- gas-phase reaction NbO(NMe2)3 → NbO(NMe2)2 + NMe2: PBE0-D3(BJ) Nb-N distance to the leaving ligand in the reactant 1.991 Å, total Wiberg-Mayer bond order to the leaving ligand 0.93, relaxed force constant of the bond that breaks 322 N/m, Bader charge on the leaving ligand in the reactant -0.51 e, electronic dissociation energy to unrelaxed fragments 377 kJ/mol
- gas-phase reaction Nb(NEt2)5 → Nb(NEt2)4 + NEt2: PBE0-D3(BJ) Nb-N distance to the leaving ligand in the reactant 2.060 Å, total Wiberg-Mayer bond order to the leaving ligand 0.88, relaxed force constant of the bond that breaks 231 N/m, Bader charge on the leaving ligand in the reactant -0.51 e, electronic dissociation energy to unrelaxed fragments 334 kJ/mol
- the gas-phase reaction NbF5(NH3) → NbF5 + NH3: PBE0-D3(BJ) Nb-N distance to the leaving ligand in the reactant 2.326 Å, total Wiberg-Mayer bond order to the leaving ligand 0.35, relaxed force constant of the bond that breaks 113 N/m, Bader charge on the leaving ligand in the reactant 0.14 e, electronic dissociation energy to unrelaxed fragments 153 kJ/mol
- gas-phase reaction NbF5(NHMe2) → NbF5 + HNMe2: PBE0-D3(BJ) Nb-N distance to the leaving ligand in the reactant 2.340 Å, total Wiberg-Mayer bond order to the leaving ligand 0.34, relaxed force constant of the bond that breaks 113 N/m, Bader charge on the leaving ligand in the reactant 0.16 e, electronic dissociation energy to unrelaxed fragments 175 kJ/mol
- gas-phase reaction Nb(NH2)5 → Nb(NH2)4 + NH2: PBE0-D3(BJ) Nb-N distance to the leaving ligand in the reactant 2.020 Å, total Wiberg-Mayer bond order to the leaving ligand 0.97, relaxed force constant of the bond that breaks 265 N/m, Bader charge on the leaving ligand in the reactant -0.53 e, electronic dissociation energy to unrelaxed fragments 376 kJ/mol